Simulation summary

| formula | symmetry | method | remark | result |
|---|---|---|---|---|
| HoNaS2 | R-3m | r2SCAN50 | not the ground state | maximum local spin moment 3.959 μB |
| BiGd4SbC4 | P4/mmm | DFT (PBEsol) | without LO-TO splitting | maximum zone-center phonon frequency (no LO-TO splitting) 532 cm-1 |